{"formula": "O vacancy with added F near the amorphous Al2O3/amorphous InGaZnO4 interface", "case": "1.6 Å from interface 2 on the amorphous InGaZnO4 side", "xc": "DFT-HSE06", "remark": "one site in one model; includes a wider rearrangement of the stack; a lower structure may be missing; not checked against measurements", "F binding energy relative to interstitial F 6.3 Å into a-InGaZnO4, positive if bound, EF at the VBM of a-InGaZnO4 [eV]": -1.36, "binding energy of F relative to interstitial F at 6.3 Å into the amorphous InGaZnO4, positive for bound, EF at the a-InGaZnO4 midgap [eV]": 1.26, "binding energy (positive if bound) relative to interstitial F 6.3 Å into the amorphous InGaZnO4, Fermi level at the CBM of amorphous InGaZnO4 [eV]": 1.39}